According to HSE06, CdAl2SiP4 (I-4) has a theoretical VBM–CBM gap of 2.07 eV.
According to HSE06, Rb₁₂Na₅MoBi₅Cl (Amm2) has a theoretical VBM–CBM gap of 0.53 eV.